Calculated properties

r2SCAN+rVV10 run on Rb2MnSc2Te6 (space group C2/m) finished: enthalpy of formation = -1.13 eV/atom
r2SCAN+rVV10 run on Rb4BeBr6 (space group Cm) finished: enthalpy of formation = -1.75 eV/atom
r2SCAN+rVV10 run on WTeSe (space group P-3m1) finished: enthalpy of formation = -0.32 eV/atom
DFT-r2SCAN run on TiCoB (space group Pnma) finished: enthalpy of formation = -0.62 eV/atom
DFT-r2SCAN run on Cu7Se2S2 (space group Cmmm) finished: enthalpy of formation = -0.14 eV/atom
DFT-r2SCAN run on MgPt3Zn2 (space group Cmmm) finished: enthalpy of formation = -0.73 eV/atom
DFT-r2SCAN run on Ba3Pd4Si4 (space group Immm) finished: enthalpy of formation = -0.68 eV/atom
DFT-r2SCAN run on LiMoO2(AsO4) (space group P2_1) finished: enthalpy of formation = -1.85 eV/atom
DFT-r2SCAN run on SrAgAlF6 (space group P-31c) finished: enthalpy of formation = -3.35 eV/atom
r2SCAN+U run on Ba8Y4CuW3O24 (space group I4/mmm) finished: enthalpy of formation = -3.08 eV/atom
DFT-r2SCAN run on YCo2GeC (space group Cmcm) finished: enthalpy of formation = -0.45 eV/atom
DFT-r2SCAN run on Ba8In2P (space group C2/m) finished: enthalpy of formation = -0.48 eV/atom
DFT-r2SCAN run on Sc3V3Ru10B4 (space group Amm2) finished: enthalpy of formation = -0.58 eV/atom
DFT-r2SCAN run on Ti13Bi3 (space group Amm2) finished: enthalpy of formation = -0.09 eV/atom
r2SCAN+rVV10 run on NaTl2PaS4 (space group P2/m) finished: enthalpy of formation = -1.26 eV/atom
r2SCAN+rVV10 run on SrPt2SnBi (space group P2_1/m) finished: enthalpy of formation = -0.75 eV/atom